Calculated properties

Task: estimate the SevenNet-0 (machine-learned potential) result for ordered Mg0.5Zn0.5O (space group I4_1/amd).
Answer: volume 9.9 Å³/atom